DFT results

HSE06 gives triclinic Y9ZrIn6 (space group P-1) (close pair) an electronic density of states near the Fermi level (within about 0.4 eV) of 0.546 states/eV per atom.
PBEsol predicts that silver incorporated on the scandium sublattice (AgSc) in NiAs-type scandium monotelluride (1 in 18) has an electronic density of states near the Fermi level (within about 0.4 eV) of 0.744 states/eV per atom.
r2SCAN gives aluminum incorporated on the platinum sublattice (AlPt) (site 2 of 4) in tetragonal Pt9Sn2Sb (space group P4/mmm) (1 in 18) an electronic density of states near the Fermi level (within about 0.4 eV) of 0.450 states/eV per atom.
HSE06 predicts that orthorhombic TaTi15Ru12Cu4 (space group Fmmm) has an electronic density of states near the Fermi level (within about 0.4 eV) of 0.396 states/eV per atom.